Simulation summary

r2SCAN+rVV10 run on freestanding (011)-oriented monoclinic ZrO₂ (P21/c) thin film with a thickness of 8 cation layers, exchange of one O for 2 F on both faces, 3 per face per 38 Å² cell (remark: not checked against measurements) finished: average bond length of surface F bonded to 1 cation = 1.88 Å, average partial charge (Bader) on surface F attached to 1 cation = -0.65 e, average bond length d_avg of surface F coordinated to 2 metal atoms = 2.17 Å, average Bader charge of surface F_2c = -0.75 e, average bond length d_avg of surface F coordinated to 3 metal atoms = 2.26 Å, average Bader charge of surface F_3c = -0.78 e
r2SCAN+rVV10 run on freestanding (112)-oriented tetragonal HfO₂ (P42/nmc) thin film with a thickness of 8 cation layers, indices based on a 3.6 × 3.6 × 5.2 Å unit cell, F substituted for 3 O per 36 Å² on each face, 2 F per O removed (remark: not checked against measurements; the film left that phase as it relaxed, and what it became depends on the search) finished: average bond length of surface F bonded to 1 cation = 1.87 Å, average partial charge (Bader) on surface F attached to 1 cation = -0.64 e, average bond length d_avg of surface F coordinated to 2 metal atoms = 2.14 Å, average Bader charge of surface F_2c = -0.75 e, average bond length d_avg of surface F coordinated to 3 metal atoms = 2.29 Å, average Bader charge of surface F_3c = -0.76 e
r2SCAN+rVV10 run on isolated slab with 8 metal-atom layers built from bulk ferroelectric Pca21 Hf₀.₅Zr₀.₅O₂ in the (101) orientation, polar axis c, Hf and Zr in alternate planes, with 1 × (O replaced by N on the positive face and O replaced by F on the negative face) per 37 Å² cell (remark: not checked against measurements) finished: mean bond length of F bound to 1 cation (at the polarization's negative face) = 1.91 Å, mean Bader charge of F bound to 1 cation (at the polarization's negative face) = -0.71 e, ⟨M–O⟩ bond length of 3-coordinated O at the negative polar (P⁻) termination = 2.12 Å, average Bader charge of 3-fold cation-coordinated oxygen at the negatively polarized surface = -1.31 e